Q: What does DFT-HSE06 give for InPO4 (F-43m)?
A: The softest optical mode frequency at q = 0 (negative if unstable) is -114.8 cm-1.

Task: estimate the WC result for tetragonal Al$_4$HfV$_2$ (I4/mmm) (remark: doubtful: it includes the strain energy of another functional's geometry).
Answer: formation energy -0.34 eV per atom

Q: What does DFT-PBEsol give for tetragonal AlAuTe$_2$ (I-42d)?
A: The volume is 29.5 Å3/atom.

Task: estimate the PET-OMat-S (machine-learned potential) result for YInCu2O4 (R-3m) (1 + 1 superlattice).
Answer: G$_{Hill}$ 54.99 GPa, Hill Young's modulus E$_H$ 142.7 GPa, stiffness matrix element C11 181.5 GPa, stiffness matrix element C12 54.16 GPa, stiffness matrix element C13 84.87 GPa and stiffness matrix element C33 285.8 GPa

Task: estimate the DFT-HSE06 result for tetragonal AlAsP$_4$Sb$_4$ (I-4m2) (cell parameters taken from In$_4$AlP$_4$As) (remark: without LO-TO splitting).
Answer: ω$_{max}$(Γ) 495 cm-1

Q: What does optB88-vdW give for half-Heusler CoSbTi (F-43m) (under uniaxial strain of -2% in the [110] direction)?
A: The theoretical energy band gap is 0.94 eV.

Task: estimate the PET-OMat-S+D3(BJ) (machine-learned potential) result for tetragonal BaLi$_2$Te$_2$ (I4/mmm) (remark: without LO-TO splitting).
Answer: ω$_{max}$(Γ) 360 cm-1

Q: What does CHGNet 0.3.0 (machine-learned potential) give for Cr3Si-type Mo$_3$Sn (-1% equibiaxial strain in (001)) (remark: without LO-TO splitting)?
A: The ω$_{max}$(Γ) is 178 cm-1.

Q: What does PET-OMat-S (machine-learned potential) give for tetragonal CuNiW$_2$ (P4/mmm)?
A: The G$_{Hill}$ is 74.10 GPa, the Hill Young's modulus E$_H$ is 200.3 GPa, the stiffness matrix element C11 is 278.1 GPa, the stiffness matrix element C12 is 233.3 GPa, the stiffness matrix element C13 is 194.9 GPa and the stiffness matrix element C33 is 247.6 GPa.

Task: estimate the DFT-PBEsol result for orthorhombic Hf$_3$O$_2$TiZr$_2$ (Imm2).
Answer: formation energy -1.44 eV per atom

Q: What does DFT-r2SCAN give for monoclinic HgSSeZn (Cc) (under uniaxial strain of +1.2% in the [010] direction)?
A: The softest optical mode frequency at q = 0 (negative if unstable) is 32.51 cm-1.

Task: estimate the DFT-PBEsol result for monoclinic Cu$_2$SnY$_2$ (P2/m).
Answer: volume 20.5 Å3/atom